Calculated properties

In4GaP4Sb (Imm2), (010) surface, 6.3 Å film by r²SCAN -> specific surface energy 0.7 J/m2
tetragonal ZnPt2Sc (I4/mmm), Sc_Pt^0 defect, 32-atom cell, chemical potentials of the pure elements by MACE-MPA-0 (machine-learned potential) -> E_f 1.3 eV
tetragonal Cu5Sc4Mg (P4/mmm) by r²SCAN -> density of states N(E) averaged over approximately E_F ± 0.4 eV 0.649 states/eV per atom
monoclinic Tl3Cs2Cl5 (100) (C2/m), 13.3 Å slab by PET-OMat-S (machine-learned potential) -> specific surface energy 0.2 J/m2
SrHI, nanosheet by r²SCAN+rVV10 -> ionization potential (IP) 6.8 eV
tetragonal Ni4Ti (110) (I4/m), 15.9 Å slab by MS1 (remark: doubtful: it includes the strain energy of another functional's geometry) -> specific surface energy 2.6 J/m2
TaNbAu2 (Cmm2) by PBEsol+DMFT -> maximum dynamically screened moment of a d shell in the paramagnetic state 0.121 μ_B, max. d-shell μ_inst 1.741 μ_B, quasiparticle mass enhancement 1.046
Sr2Pd4ZnSi3 (P-4m2) by SevenNet-l3i5 (machine-learned potential) -> formation energy -0.7 eV per atom
Cs2Sb2Al2O7 (P-3m1), (10-11) surface, 8.7 Å film by LDA -> calculated direct band gap 1.842 eV
double perovskite TaAlSr2O6 (Fm-3m), Pd_Ta defect, 1/4 substitution by LDA (remark: doubtful: it includes the strain energy of another functional's geometry) -> substitutional energy 10.7 eV
HfCo2P2 (P-3m1), (10-11) surface, 13.9 Å film by HSE06 -> calculated band gap 0.0 eV
rhombohedral InCd3ScO6 (R3m), Zn_In defect, 1/4 substitution by WC (remark: doubtful: a missing or small moment may come from starting with too little spin, or none) -> cell spin magnetic moment 0.000 μ_B, maximum spin magnetic moment on a single atom 0.000 μ_B
cubic AlCuPtIr (F-43m), Fe_Pt defect, 1/8 substitution by r²SCAN -> a-axis length 5.980 Å, average nearest-neighbor distance at the 8-coordinate dopant site 2.598 Å, volume change per atom -0.271 %
rhombohedral Al2GaPt4Y (R-3m), Zn_Ga defect, 1/4 substitution by r²SCAN -> substitutional energy 0.1 eV
rhombohedral Mn3CrHf2 (R-3m) by MS-PBEl (remark: doubtful) -> density of states N(E) averaged over approximately E_F ± 0.4 eV 0.737 states/eV per atom, spin polarization P close to the Fermi level 6.20 %, maximum spin magnetic moment on a single atom 1.762 μ_B
AlV2C MAX phase (P6_3/mmc), Cr_V defect, 1/16 substitution by PET-OMat-S (machine-learned potential) -> substitutional energy 0.7 eV
tetragonal Sn2Co2Ca (100) (I4/mmm), 4.2 Å slab by MS1 (remark: doubtful: it includes the strain energy of another functional's geometry) -> specific surface energy 0.7 J/m2
rhombohedral Au3LiNa2C6 (R32) by PBEsol (remark: doubtful) -> cell length c 15.48 Å
rhombohedral HfSc4N4 (R-3m) by PBEsol -> density of states N(E) averaged over approximately E_F ± 0.2 eV 0.334 states/eV per atom, VRH shear modulus G 102.3 GPa, aggregate Young's modulus Y (VRH) 254.0 GPa, C11 375.0 GPa, C12 86.22 GPa, C13 68.49 GPa
ilmenite-type SnZnO3, Cd_Sn defect, 1/8 substitution by HSE06 -> substitutional energy 6.0 eV
tetragonal ZnNi4Y2As3 (P-4m2), Vac_Ni^0 defect (site 3 of 3), cell size N_atoms = 30 by r²SCAN -> density of states N(E) averaged over approximately E_F ± 0.4 eV 0.557 states/eV per atom
monoclinic Ni2HfTe3 (110) (C2/m), 11.2 Å slab by optPBE-vdW -> calculated band gap 0.0 eV
PdCu2Al (F-43m) by LDA (remark: doubtful: it includes the strain energy of another functional's geometry) -> formation energy -0.4 eV per atom
3R-AlCuO2, Pd_Al defect, 1/13 substitution by r²SCAN+D3(BJ)-ATM -> cell spin magnetic moment 1 μ_B, maximum spin magnetic moment on a single atom 0.674 μ_B